Simulation summary

| Compound | System | Theory | Remark | Result |
|---|---|---|---|---|
| Cl at the coincidence interface of Mo(110) with two sheets of graphene | substituting on the most compressed Mo site, one solute atom per 1.12 nm², matched at 16:22 surface cells, rotated by 6.2°, graphene strained by -0.1% and -2.6% | r2SCAN+rVV10 | not checked against measurements; an idealized interface, with no sites tried inside the graphene; a lower, rearranged form isn't counted | segregation energy relative to a substitutional site in bulk Mo (negative = favorable segregation) -2.20 eV |
| a 2-atom Nb cluster on bare β-Si3N4(0001) | unreacted with the surface | HSE06+D3(BJ)//r2SCAN+rVV10 | the same calculation in r2SCAN+rVV10 missed its lab check; an atom lies within the surface; the surface is metastable, as it has a lower form; the flat form isn't level | heaped or upright minus flat-lying energy difference -0.34 eV |
| Si(001)–Si4O5N2 interface | O atom (bonded to 2 Si at 1.62 to 1.65 Å with an angle of 168°; 4.4 Å from the defect's centre; 0.5 Å into the amorphous Si4O5N2 from the interface) at an O vacancy with added H (charge 0; spin moment 1 μB; 0.3 Å into the amorphous Si4O5N2 from the interface) in a stack | r2SCAN ΔSCF on HSE06 geometries | atoms' shifts narrowly missed their lab check; one small model of the interface; the mean of any spin-split line | O 1s binding energy shift relative to the average inside the defect-free amorphous Si4O5N2 -0.82 eV |
| amorphous In-Ga-Zn oxide (In:Ga:Zn = 3:2:1) | O atom (bonded to 2 In and 1 Ga; 3.12 Å from the defect) at an O vacancy (charge 0; the missing O was bonded to 3 In and 1 Ga; nearest metals In at 1.9 Å, In at 2.1 Å, In at 2.4 Å, Ga at 2.4 Å and Ga at 3.7 Å) | DFT (r2SCAN) | such values missed their lab check; a learned potential made the glass; it may ionize in a larger cell | ¹⁷O quadrupole coupling constant (C_Q) 5.18 MHz; electric field gradient asymmetry parameter 0.21 |
| bare (100) facet of CaO | reaction Ca(tfac)2* + 2 H* (on O) → Ca vacancy holding 2 H + Ca(tfac)2(g) (tfac = trifluoroacetylacetonate) at a top Ca atom (originally bonded to 5 O), 1.37 nm² cell | RPBE//r2SCAN+rVV10 | not checked against measurements | E_des(etch product) 1.37 eV |
| rearranged fluorinated m-ZrO2(-111) with surface F, after 3.0 O/nm² are each replaced by 2 F | reaction O(surface) + 2 HF(g) → 2 F(surface) + H2O(g), 1.33 nm² cell | rev-vdW-DF2//r2SCAN+rVV10 | not checked against measurements; a rebuilt layer, which a real surface needn't reach | average reaction energy from 2.3 per nm² to this coverage -0.94 eV |
| MgZnO2 (Pmc21) with 6.25% of the Zn sites occupied by Al (1.3×10²¹ cm⁻³) | ordered alloy, periodic array of neutral dopants, at the undoped r2SCAN lattice, no spin-orbit coupling | HSE06 on r2SCAN geometries | not checked against measurements | scattering potential of the dopant for conduction electrons (product of cell volume and r.m.s. matrix element, wave vector change 0.74 Å⁻¹, 1.26 eV from the band edge) 15 eV Å³ |
| amorphous 1:1:4 indium-gallium-zinc oxide | O atom (bonded to 1 In and 3 Zn; 3.58 Å from the defect) at interstitial H (charge -1; as H on metal; nearest metals Zn at 1.9 Å, In at 1.9 Å, Zn at 2.2 Å, Zn at 2.5 Å and Zn at 3.2 Å) | DFT (r2SCAN) | not checked against measurements; a learned potential made the glass; usually not the lowest form at this charge; includes a lasting rearrangement of the glass; without the cell's charged background, about 0.2 eV higher per unit of positive charge; with the core hole its sign may differ | initial-state contribution to the O 1s binding energy shift from the average over O atoms in the defect-free film -0.25 eV; defect-induced initial-state shift in the O 1s binding energy of the same atom -0.17 eV |